First-principles data

At the PBE0-D3(BJ)//ωB97M-V level, the gas-phase reaction GaH2(NEt2) → GaH2(NHEt) + C2H4 (remark: not checked against measurements) shows an activation enthalpy at 298 K (one step) of 290.3 kJ/mol.
According to r²SCAN+rVV10, the reaction 2 As (top layer) → As2(g) + a dimer vacancy (desorption of a group V dimer) at the two atoms of one dimer (bare As and bare As) on 2×1 reconstruction of the clean Ge(001) surface (slab model with a 2.56 nm² lateral cell) has a zero-point correction to the reaction energy (to the separated products) of -0.06 eV.